{"compound": "Pb2HgSnTe4", "space_group": "P4mm", "method": "TPSS", "density of states within about 0.2 eV of the Fermi level [states/eV per atom]": 0.310}
{"compound": "ordered In0.5Ga0.5Sb0.75As0.25", "space_group": "P3m1", "system": "biaxial ε∥ = +1.5%, (0001) plane", "method": "PET-MAD-S 1.6 (machine-learned potential)", "lowest optical phonon at the zone centre (negative if imaginary) [cm⁻¹]": 33.08}
{"compound": "CsAgF2", "space_group": "R-3m", "method": "r2SCAN", "static dielectric constant": 4.0}
{"compound": "Cs2NaP", "space_group": "P63/mmc", "method": "rSCAN", "mean electron effective mass [electron masses]": 0.19}
{"compound": "Lu2Ga", "space_group": "I4/mmm", "method": "r2SCAN", "resistivity from phonons at 300 K (in the basal plane) [μΩ cm]": 30.11, "resistivity from phonons at 300 K (along c) [μΩ cm]": 87.13, "electron-phonon coupling constant λ": 0.409, "electrons' mean free path at 300 K [nm]": 4.866}
{"compound": "Pd2AuAgSn", "space_group": "P3m1", "system": "in the unit cell of Pd2AuInSn", "method": "HSE06", "density of states within about 0.2 eV of the Fermi level [states/eV per atom]": 0.352}
{"compound": "Ni5ZnAl2", "space_group": "Cmmm", "method": "rSCAN", "remark": "doubtful: it includes the strain energy of another functional's geometry", "formation energy [eV per atom]": -0.47}
{"compound": "Ca4N2HI", "space_group": "R-3m", "method": "r2SCAN", "volume [Å³ per atom]": 19.3}
{"compound": "HgSnF6", "space_group": "R-3", "method": "PBEsol", "formation energy [eV per atom]": -2.08}
{"compound": "HgZn2SeTe2", "space_group": "Imm2", "system": "+1% axial strain in the [010] direction", "method": "HSE06", "longest distance from Hg to its first shell of neighbours [Å]": 2.803, "mean transverse strain [%]": -0.298}
{"compound": "ordered Sr0.5Ca1.5Mg3Ga", "space_group": "R3m", "method": "HSE06", "calculated band gap [eV]": 0.00}
{"compound": "Pd2Ga2Al", "space_group": "P-3m1", "method": "PET-OMat-S (machine-learned potential)", "bulk modulus [GPa]": 108}
{"compound": "In2BiTe", "space_group": "R-3m", "method": "HSE06", "bulk modulus [GPa]": 48}
{"compound": "TaIrRhZn", "space_group": "I-4m2", "system": "+0.75% axial strain in the [001] direction", "method": "r2SCAN", "lattice constant a [Å]": 4.090, "lattice constant c [Å]": 7.024, "density [g/cm³]": 15.30, "mean distance to the nearest neighbour [Å]": 2.696, "shortest distance from Rh to its first shell of neighbours [Å]": 2.696, "longest distance from Rh to its first shell of neighbours [Å]": 2.892}
{"compound": "CrAg3S4", "space_group": "P-43m", "system": "on the lattice of CrAg3Se4", "method": "r2SCAN", "mean distance to the nearest neighbour [Å]": 2.343, "mean distance from the S site to its 4 nearest neighbours [Å]": 2.478}
{"compound": "Ca3PbS4", "space_group": "P4/mmm", "method": "r2SCAN", "remark": "without LO-TO splitting", "highest zone-center phonon frequency [cm⁻¹]": 282}
{"compound": "Nb3Cr", "space_group": "P4/mmm", "method": "HSE06", "calculated band gap [eV]": 0.00}
{"compound": "SrCd2PbTeSe3", "space_group": "Pm", "method": "LDA", "volume [Å³ per atom]": 29.9}
{"compound": "MgHfO3", "space_group": "R-3", "method": "WC", "formation energy [eV per atom]": -3.30}
{"compound": "ordered ZrS0.5Se1.25Te0.25", "space_group": "P3m1", "method": "LDA", "density of states within about 0.4 eV of the Fermi level [states/eV per atom]": 0.217}
{"compound": "SrPt3In2", "space_group": "P6/mmm", "method": "rev-vdW-DF2", "elastic constant C33 [GPa]": 246.6, "elastic constant C44 [GPa]": 48.07, "Poisson's ratio (Hill average)": 0.295, "longitudinal speed of sound in a polycrystal [km/s]": 3.951, "transverse speed of sound in a polycrystal [km/s]": 2.131, "elastic Debye temperature [K]": 255.5}
{"compound": "HgZn5S6", "space_group": "P3m1", "method": "HSE06", "calculated smallest direct gap [eV]": 1.984}
{"compound": "FeGaGe", "space_group": "F-43m", "method": "SevenNet-l3i5 (machine-learned potential)", "formation energy [eV per atom]": -0.04}
{"compound": "LiInS2", "space_group": "R3m", "method": "PBEsol", "hole mass (harmonic mean over directions) [m_e]": 0.695, "shear modulus (Hill average) [GPa]": 14.87, "Young's modulus (Hill average) [GPa]": 39.28, "elastic constant C11 [GPa]": 73.55, "elastic constant C12 [GPa]": 33.95}